Calculated properties

r²SCAN+rVV10 run on trigonal In2Mg2S5 [#164] finished: density = 3.64 g/cm³, energy above competing phases = 41 meV/atom, cohesive energy = 3.86 eV/atom
r²SCAN+rVV10 run on orthorhombic Cd3PdRb [#74], (001) facet finished: surface energy = 0.63 J/m²
DFT-LDA run on Ta2AlC [P63/mmc], (10-10) surface finished: work function = 4.29 eV
r²SCAN run on monoclinic Bi2W3O16Te2 [#15] finished: density = 7.68 g/cm³, energy above competing phases = -7 meV/atom, cohesive energy = 5.23 eV/atom
r²SCAN run on tetragonal Ga2TeS2 [#109] finished: volume = 26.1 Å³ per atom
r²SCAN+rVV10 run on orthorhombic RhLuGe [#62] finished: bulk modulus = 144 GPa
RPBE run on Mg3Pt4Ga [I4/mmm], (114) surface finished: adsorption energy of OH by RPBE = -0.59 eV
r²SCAN+D4 run on monoclinic TaTeS [#11] finished: calculated band gap = 0.00 eV
a search for surface states (r²SCAN) run on Pb6SiO8 [F-43m] (remark: the crystal distorts in a learned potential) finished: calculated reach of empty surface states into the gap = 0.00 eV, calculated reach of filled surface states into the gap = 0.08 eV, calculated part of the gap that surface states fill = 0.08 eV
GGA-PBEsol run on Ti2NbSn [Fm-3m] finished: bulk modulus = 146 GPa
r²SCAN run on rhombohedral Ru3SnBa4O12 [#166], (01-12) facet, on: anion finished: adsorption energy of H on an anion = -0.80 eV
r²SCAN run on tetragonal PaC2 [#139], (110) facet finished: work function = 2.27 eV
r²SCAN run on rhombohedral Ga2Zr5C3 [#166], interstitial N atom (N_i) finished: binding energy of one added N atom = 0.97 eV, volume that one added N atom takes up = 8.0 Å³, change of the cell's net moment with one N atom added = 0.00 μB
r²SCAN run on tetragonal CuAg2SbTe4 [#121] finished: shear modulus = 13 GPa, Young's modulus = 34 GPa
HSE run on perovskite NaSbO3 [#62] finished: calculated band gap = 3.02 eV [lab value: NaSbO3 (ilmenite, R-3): band gap 3.6 eV]
r²SCAN run on rhombohedral Rh3NiCe2 [#166] finished: volume = 17.2 Å³ per atom